DFT results

Task: estimate the HSE03 result for the (110) surface of Zr4FeCu3 (P4/mmm) (11.3 Å film).
Answer: calculated VBM–CBM gap 0.0 eV

Task: estimate the HISS result for a (110)-oriented surface of GaNi8Pt2 (No. 12) (3.5 Å thick film).
Answer: calculated VBM–CBM gap 0.0 eV

Task: estimate the hybrid DFT (HSE06) result for a (100)-oriented surface of Cl2LiRb (No. 63) (10.2 Å thick film).
Answer: calculated VBM–CBM gap 5.9 eV

Q: What does DFT (r2SCAN) give for BaGaPdSr (No. 160)?
A: The calculated VBM–CBM gap is 0.0 eV.

Task: estimate the HSE12+SOC result for the (100) surface of BaSO4 (Pnma) (13.3 Å film).
Answer: calculated VBM–CBM gap 6.2 eV

Q: What does mBEEF give for a (110)-oriented surface of Hf3Pd5 (No. 123) (12.0 Å thick film)?
A: The calculated VBM–CBM gap is 0.0 eV.

Task: estimate the hybrid DFT (HSE06) result for YZrGe (I4/mmm).
Answer: calculated VBM–CBM gap 0.0 eV

Task: estimate the HSE06+D3 result for a sheet of Sb2STe2 (Pm) (1 layer).
Answer: calculated VBM–CBM gap 1.3 eV

Q: What does DFT (PBEsol) give for CuS4Zn3 (No. 215)?
A: The calculated VBM–CBM gap is 0.0 eV.

Q: What does HISS give for a slab model of the (100) surface of MoTa3 (approximately 9 Å thick, {110} in cubic notation, with chromium replacing the outermost molybdenum)?
A: The calculated VBM–CBM gap is 0.0 eV.

Q: What does evGW0@r2SCAN give for FeO4Rb2Tl (No. 82) (remark: not the ground state)?
A: The calculated VBM–CBM gap is 1.7 eV.

Q: What does r2SCAN+rVV10 give for VN (I41md) (remark: doubtful: the gap is so narrow that the bands may be crossed or inverted)?
A: The calculated VBM–CBM gap is 0.1 eV.
Measurements on VN (NaCl type, Fm-3m) find a band gap of 0 eV (a metal, no gap).